First-principles data

We ran hybrid DFT (HSE06) on YMn3Ga9 in C2/m (-1.5% uniaxial strain along [001]) and found that its N(E) within ~0.4 eV of EF is 0.304 states/eV per atom, its DOS spin polarization near EF is -21.03 % and its maximum site-projected spin moment is 3.504 Bohr magnetons.
When HfTiNi2Cu2In2 in No. 115 (ordered P-4m2 structure with 100% unlike-atom pairs) is calculated with vdW-DF2, the N(E) within ~0.4 eV of EF is 0.516 states/eV per atom.
We ran DFT (PBEsol) on Ruddlesden–Popper Sr3Ru2O7 in No. 139 and found that its N(E) within ~0.4 eV of EF is 0.473 states/eV per atom, its DOS spin polarization near EF is -14.21 % and its maximum site-projected spin moment is 1.166 Bohr magnetons.
When iron platinum oxide (FePtO4) in No. 44 is calculated with DFT (PBEsol), the N(E) within ~0.4 eV of EF is 0.445 states/eV per atom and the maximum site-projected spin moment is 1.321 Bohr magnetons.
We ran WC on intermetallic WCu3 in No. 139 and found that its N(E) within ~0.4 eV of EF is 0.608 states/eV per atom.
When TiCo6Al5 in Cmmm is calculated with DFT (r2SCAN), the N(E) within ~0.4 eV of EF is 0.589 states/eV per atom.
We ran SCAN+rVV10 on GdZn2SiGe in P4/nmm and found that its N(E) within ~0.4 eV of EF is 0.325 states/eV per atom, its DOS spin polarization near EF is -9.35 % and its maximum site-projected spin moment is 6.915 Bohr magnetons.
We ran hybrid DFT (HSE06) on W6AgSe8 in R-3 and found that its N(E) within ~0.4 eV of EF is 0.363 states/eV per atom.
We ran DFT (r2SCAN) on Ge2Si11C in No. 44 (ε_biax = +0.8% in the (100) plane) and found that its N(E) within ~0.4 eV of EF is 0.040 states/eV per atom, its total energy per atom referenced to zero strain is 1.656 meV per atom and its avg. in-plane stress (+ = tension) is 1.755 GPa.
We ran hybrid DFT (HSE06) on lutetium cobalt nickel silicide (Lu2Co3NiSi4) in No. 24 and found that its N(E) within ~0.4 eV of EF is 0.365 states/eV per atom.
When Tl-2212 (Ba2CaCu2Tl2O8) (external pressure of 12 GPa) is calculated with r2SCAN+rVV10, the N(E) within ~0.4 eV of EF is 0.145 states/eV per atom.
When Sb3AsSe3 in No. 166 (in the unit cell of Sb3AsTe3) is calculated with DFT (LDA), the N(E) within ~0.4 eV of EF is 0.171 states/eV per atom.
When Hf4Zr4Mo3WIr4 in P-43m (+1.5% biaxial strain in the (001) plane) is calculated with hybrid DFT (HSE06), the N(E) within ~0.4 eV of EF is 0.670 states/eV per atom, the total energy per atom referenced to zero strain is 9.965 meV per atom and the avg. in-plane stress (+ = tension) is 6.038 GPa.
We ran WC on copper mercury germanide (Cu9Hg2Ge) in No. 123 (in the unit cell of Cu9Zn2Ge) and found that its N(E) within ~0.4 eV of EF is 0.237 states/eV per atom.
When yttrium germanide (Y5Ge3) in No. 193 is calculated with DFT (r2SCAN), the N(E) within ~0.4 eV of EF is 0.524 states/eV per atom.
When manganese copper telluride (Mn4CuTe8) in No. 216 is calculated with DFT (r2SCAN), the N(E) within ~0.4 eV of EF is 0.413 states/eV per atom, the DOS spin polarization near EF is 68.82 %, the GH is 17.29 GPa, the polycrystalline Young's modulus (Hill) is 45.23 GPa, the second-order elastic constant C11 is 60.20 GPa and the second-order elastic constant C12 is 28.70 GPa.